DFT results

With r2SCAN+rVV10, we obtain for SrPbZn2O2S2 (space group No. 156) an E$_{form}$ of -1.62 eV per atom.